crystal, symmetry, case, theory, cleavage energy [J/m2]
ordered Sb2S1.5Te1.5, Cm, "ultrathin sheet, 1 layer", PET-OMat-S+D3(BJ) (machine-learned potential), 0.4